DFT results

When the (110) surface of Li2NiGe2 [P4/mbm] (no spin) is calculated with r2SCAN, the work function is 3.38 eV.